Computed values

Calculations on a neutral P vacancy in AlGeP (P3m1, no. 156) (1c site (2/3, 1/3, 0.41), P-rich conditions) with r²SCAN yield a defect formation enthalpy ΔH_f of 4.1 eV.
Calculations on a neutral Ni vacancy in ScNi5 (P6/mmm, no. 191) (2c site (1/3, 2/3, 0), Ni-rich conditions) with r²SCAN yield a defect formation enthalpy ΔH_f of 1.4 eV.
Calculations on a neutral Mg vacancy in sodalite-type Mg4P6N12S (Mg-rich growth conditions) with r²SCAN yield a defect formation enthalpy ΔH_f of 8.1 eV.
With r²SCAN, we obtain for a neutral Ni vacancy in SrNiGe (Pnma) (Ni-rich) a defect formation enthalpy ΔH_f of 1.1 eV.
Calculations on a neutral Al vacancy in LaCuAl3 (I4mm, no. 107) (2a position, fractional coordinates 0, 0, 0.59, aluminum-rich environment) with r²SCAN yield a defect formation enthalpy ΔH_f of 2.0 eV.
With r²SCAN, we obtain for a neutral Cu vacancy in LiCuVO4 (Imma) (Cu-rich) a defect formation enthalpy ΔH_f of 2.7 eV.
Calculations on a neutral Zn vacancy in chalcopyrite ZnSnAs2 (Zn-rich growth conditions) with r²SCAN+rVV10 yield a defect formation enthalpy ΔH_f of 2.2 eV.
With r²SCAN, we obtain for a neutral B vacancy in Ir6Sn5B2 (P-62m, no. 189) (1b position, fractional coordinates (0, 0, 0.5), boron-rich conditions) a defect formation enthalpy ΔH_f of 0.2 eV.
Calculations on a neutral Zn vacancy in Cu2ZnSnS4 (I-42m, no. 121) (Zn-rich growth conditions) with r²SCAN yield a defect formation enthalpy ΔH_f of 2.1 eV.
Calculations on a neutral Cd vacancy in zinc-blende CdSe (Cd-rich growth conditions) with r²SCAN+rVV10 yield a defect formation enthalpy ΔH_f of 3.8 eV.
With r²SCAN, we obtain for a neutral O vacancy in Cu2GaAlO4 (P-3m1) (site 2d at 1/3 2/3 0.09, O-rich) a defect formation enthalpy ΔH_f of 5.0 eV.
With r²SCAN, we obtain for a neutral C vacancy in Zr4AgC3 (P63/mmc) (site 2a at 0 0 0, C-rich) a defect formation enthalpy ΔH_f of 2.2 eV.